Calculated properties

We ran GGA-PBEsol on a neutral interstitial hydrogen atom in GaSc7N8 in C2/m (supercell size: 32 atoms) and found that its calculated ε(lowest unoccupied) − ε(highest occupied) is 0.000 eV.

When an IrLiRb2H6(11-20) slab in P-3m1 (film thickness 8.9 Å) is calculated with HSE06, the surface energy σ is 0.3 J/m2.

We ran r²SCAN on a Ni4Rh5(0 0 1) slab in I4/mmm (film thickness 3.6 Å) (remark: doubtful) and found that its vacuum work function is 4.8 eV.

We ran MS-B86bl on a neutral vacant strontium site (14-fold site) in Ga2Sr5Sb in Fmmm (32-atom cell, μi = μi(pure element)) (remark: doubtful: it includes the strain energy of another functional's geometry) and found that its E_f is 0.6 eV.

We ran LDA on the (101) surface of Ti3Cu2Ga in P4/mmm (10.8 Å film) and found that its vacuum work function is 4.2 eV.

We ran r²SCAN on a palladium-for-platinum substitution (site 2 of 4) in SnZn2Pt9 in P4/mmm (1 of 18 replaced) and found that its mean density of states in a window of roughly ±0.4 eV centred on EF is 0.688 states/eV per atom.

When the (100) surface of IrRh2Zn in I4/mmm (5.7 Å film) is calculated with LDA, the mean density of states in a window of roughly ±0.2 eV centred on EF is 1.504 states/eV per atom.

When an arsenic-for-antimony substitution (next to 3 Se and 3 Te) in Sb2Se2Te in R3m (1 of 14 replaced) is calculated with rev-vdW-DF2 (remark: doubtful: it includes the strain energy of another functional's geometry), the substitution energy E_sub is 0.3 eV.

When a neutral vacant barium site (site 2 of 5) in Ba3Ge4 in Cmmm (barium-rich, 28 atoms/cell) is calculated with PET-OMat-S+D3(BJ) (machine-learned potential), the E_f is 2.7 eV.

We ran HSE06 on Y5SiSe5 in C2/m (remark: doubtful: it includes the strain energy of another functional's geometry) and found that its ΔHf is -1.9 eV per atom.

We ran r²SCAN on a neutral Se-on-Ag antisite (site 2 of 3) in Ag5SnSe6 in C2/m (36-atom cell, from the pure elements) and found that its E_f is 0.6 eV.

We ran GGA-PBEsol on InPt3Rh in Cmcm and found that its V/N is 15 Å³ per atom.

When a Ti2HfN2(0 1 0) slab in Immm (film thickness 6.1 Å) is calculated with HSE12s+SOC, the vacuum work function is 2.9 eV.

We ran PET-OMAD-S (machine-learned potential) on a neutral vacant phosphorus site (site 1 of 2) in Ga4NP2As in Pm (32-atom cell, μi = μi(pure element)) and found that its E_f is 2.2 eV.

When Al4GaP2Sb3 in Cm is calculated with GGA-PBEsol, the lowest zone-center optical phonon frequency (negative if imaginary) is 51.10 cm-1.

When LuAg5 in C2/m is calculated with HSE06, the calculated energy band gap is 0.0 eV.

We ran B1WC on a neutral vacant sulfur site (site 2 of 6) in HgCd7S6Te2 in P3m1 (supercell size: 48 atoms) and found that its calculated maximum gap around the Fermi energy is 0.330 eV and its calculated ε(lowest unoccupied) − ε(highest occupied) is 0.330 eV.

We ran HSE06 on Tl substituting for Cd in BeCd3Se4 in P-43m (1 in 12) and found that its substitution energy E_sub is 1.7 eV.

We ran GGA-PBEsol on ScNiSn in P-62m and found that its ΔHf is -0.7 eV per atom.

We ran r²SCAN on a neutral germanium antisite on the boron site in Ir2Ba2BGe2 in C2/m (supercell size: 28 atoms) and found that its mean density of states in a window of roughly ±0.4 eV centred on EF is 0.392 states/eV per atom.

We ran HSE06 on ReCs3O4 in Imm2 and found that its calculated maximum gap around the Fermi energy is 2.989 eV and its calculated ε(lowest unoccupied) − ε(highest occupied) is 2.989 eV.

When a nickel-for-gold substitution in delta-SnAu in P63/mmc (1 of 16 replaced) is calculated with WC (remark: doubtful: it includes the strain energy of another functional's geometry), the substitution energy E_sub is 0.0 eV.

When a MoW5V6(0 0 1) slab in Immm (film thickness 6.4 Å) is calculated with BEEF-vdW (remark: doubtful: it includes the strain energy of another functional's geometry), the surface energy σ is 3.1 J/m2.

We ran r2SCAN+SOC on Y2CuNi3Ge4 in P-4m2 and found that its mean density of states in a window of roughly ±0.4 eV centred on EF is 0.423 states/eV per atom.

We ran r2SCAN+rVV10 on a neutral lead antisite on the tellurium site (site 3 of 4) in SnPb5S2Te4 in Pm (24-atom cell, μi = μi(pure element)) and found that its E_f is 2.5 eV.

We ran rSCAN on a chlorine-for-oxygen substitution (site 1 of 6) in MoWO6 in Pm (1 of 24 replaced) (remark: doubtful: the moment doesn't fit the electron count, so bands are partly filled on this k-mesh) and found that its calculated maximum gap around the Fermi energy is 1.246 eV and its calculated ε(lowest unoccupied) − ε(highest occupied) is 0.000 eV.

We ran HSE06 on AlTa2Zr3C2 in P3m1 and found that its mean density of states in a window of roughly ±0.4 eV centred on EF is 0.491 states/eV per atom.

When a neutral vacant scandium site (next to 6 N) in SnSc3CN in P-3m1 (supercell size: 36 atoms) is calculated with vdW-DF-C09 (remark: doubtful), the mean density of states in a window of roughly ±0.4 eV centred on EF is 0.342 states/eV per atom.

When a niobium-for-tantalum substitution in Sn3TaSSe7 in P3m1 (1 of 4 replaced) is calculated with optB88-vdW (remark: doubtful: it includes the strain energy of another functional's geometry), the substitution energy E_sub is -0.2 eV.

When a cobalt-for-zinc substitution in kesterite-type SnZnCu2S4 (1 of 4 replaced) is calculated with HSE06, the calculated maximum gap around the Fermi energy is 1.345 eV, the calculated ε(lowest unoccupied) − ε(highest occupied) is 1.345 eV, the total magnetic moment per cell is 3 μ_B and the highest spin magnetic moment among all atomic sites is 2.500 μ_B.

We ran GGA-PBEsol on YCoGa in P-62m and found that its lowest zone-center optical phonon frequency (negative if imaginary) is 108.4 cm-1.

We ran N12 on Te3Se8IO3 in P1 (middle impurity pair) (remark: doubtful: it includes the strain energy of another functional's geometry) and found that its energy change ΔE on forming the pair from isolated defects is -1.268 eV.